Computed values

With HSE06 on r²SCAN+rVV10 geometries, we obtain for a slab model of the monoclinic HfO₂ (010) surface (P21/c, free-standing, 6 cation layers) (with 2 H2O taken up on each face per 26 Å² cell) (remark: not checked against measurements; sensitive to the arrangement of H; the k-mesh can miss a band edge) an electron affinity (from the bulk band edge, mean of both faces) of 1.04 eV.

Calculations on a vacuum-separated ZrO₂ (001) slab containing 6 cation planes and constructed from the non-centrosymmetric orthorhombic structure (space group Pca2_1) (polar axis c, 1×2 cell, with 1 × (OH⁻ added on the positive face and H⁺ added on the negative face) per 53 Å² cell) with r²SCAN+rVV10 (remark: not checked against measurements; sensitive to the arrangement of H; the k-mesh can miss a band edge) yield an electron affinity (from the bulk band edge, polarization's positive face) of 3.84 eV and an electron affinity (from the bulk band edge, polarization's negative face) of 2.63 eV.

Calculations on an unsupported 12-cation-layer Hf₀.₅Zr₀.₅O₂ (210) slab cleaved from the antipolar Pbca phase (indexed on a 10.0 × 5.2 × 5.1 Å cell, Hf and Zr in alternate planes, bare) with r²SCAN+rVV10 (remark: not checked against measurements; the k-mesh can miss a band edge) yield an electron affinity (from the bulk band edge, face with the higher vacuum level) of 1.87 eV and an electron affinity (from the bulk band edge, face with the lower vacuum level) of 1.68 eV.